First-principles data

compound  symmetry  system  measured  method  remark  result
Al<sub>2</sub>CuSe<sub>4</sub>  P-42m  neutral vacancy on the Al sublattice (V<sub>Al</sub>), supercell size: 28 atoms  -  hybrid DFT (HSE06)  doubtful: the average over energy may be far from the value at the Fermi level itself, and can even change the other way  density of electronic states g(E) within roughly 0.4 eV on either side of the Fermi level 0.371 states/eV per atom
Zr3Pd2Al  P4/mmm  Y substituting for Zr (next to 4 Al, 4 Pd and 4 Zr), 1 in 12  -  hybrid DFT (HSE06)  doubtful: it relaxed to a cell whose proportions differ from the given one's by over 8%  substitution energy E<sub>sub</sub> -0.17 eV
tetragonal O<sub>3</sub>W  P4/ncc  -  O3W (P21/c): band gap = 2.76 eV  LDA+U  -  theoretical width of the largest electronic gap close to E<sub>F</sub> 0.890 eV; theoretical HOMO-LUMO gap 0.890 eV
Ni<sub>12</sub>P<sub>7</sub>Yb<sub>2</sub>  P-6  -  -  SG4  doubtful: the average over energy may be far from the value at the Fermi level itself, and can even change the other way  density of electronic states g(E) within roughly 0.4 eV on either side of the Fermi level 0.557 states/eV per atom
moncheite (PtTe<sub>2</sub>)  -  In at the Pt position (In<sub>Pt</sub>), substitution level 1/9  -  DFT (r2SCAN)  -  substitution energy E<sub>sub</sub> 0.87 eV
AcBrFI  R3m  -  -  optB86b-vdW  -  theoretical min. direct gap 3.564 eV
ordered Ta<sub>1.5</sub>Nb<sub>0.5</sub>MnRu<sub>3</sub>  I4mm  -  -  MACE-MPA-0 (machine-learned potential)  -  S-wave velocity of the polycrystalline material 2.500 km/s; θ<sub>D</sub>^el 336.4 K
B<sub>18</sub>GaSc<sub>8</sub>  R-3m  two widely spaced dopants  -  hybrid DFT (HSE06)  doubtful: it includes the strain energy of another functional's geometry  pair interaction energy (negative = attractive) 0.153 eV